DFT results

## an O vacancy with added S near the interface of SiO2 on the polar faces of 4H-SiC, 0.9 Å into the amorphous SiO2 from interface 1, the Si face, (0001), of 4H-SiC against SiO2
HSE06 results
remark: one site in one model; not checked against measurements
passivation reaction energy (negative if exothermic) exchanging atoms with orthorhombic S8 (Fermi level at mid-gap of 4H-SiC): -0.60 eV
passivation reaction energy (negative if exothermic) from H2S, releasing H2 (Fermi level at mid-gap of 4H-SiC): -0.18 eV

## O vacancy with added S near the amorphous HfO2/amorphous In2O3 interface, 6.5 Å into the a-In2O3 from interface 1
HSE06 results
remark: one site in one model; a lower structure may be missing; not checked against measurements
passivation reaction energy with bulk orthorhombic S8 as atom reservoir (exothermic if negative), Fermi level at midgap of amorphous In2O3: 0.20 eV
reaction energy of defect + H2S → passivated defect + H2 (negative if exothermic), Fermi level at mid-gap of amorphous In2O3: 0.63 eV

## Ga dangling bond (backed by two As and one O) with an added S near the Al2O3/cation-terminated In0.5Ga0.5As(001) interface, d = 0.4 Å into In0.5Ga0.5As, measured from interface 1 (Al2O3 on the upper, cation-terminated (001) face of In0.5Ga0.5As)
HSE06 results
remark: one site in one model; the site was built around H, so may be tight; a lower structure may be missing; the passivant also bonds to other atoms; not checked against measurements
passivation reaction energy (negative if exothermic) exchanging atoms with orthorhombic S8 (Fermi level at mid-gap of In0.5Ga0.5As): -0.55 eV
passivation reaction energy (negative if exothermic) from H2S, releasing H2 (Fermi level at mid-gap of In0.5Ga0.5As): -0.12 eV

## regular Si–Si bond with a single additional S atom, near the SiO2/Si-strained Si0.5Ge0.5(001) interface, z = 1.6 Å into Si0.5Ge0.5, with z = 0 at interface 1
r2SCAN results
remark: one site in one model; not checked against measurements
passivation reaction energy (negative if exothermic) exchanging atoms with orthorhombic S8 (Fermi level at mid-gap of Si0.5Ge0.5): -0.76 eV
passivation reaction energy (negative if exothermic) from H2S, releasing H2 (Fermi level at mid-gap of Si0.5Ge0.5): -0.48 eV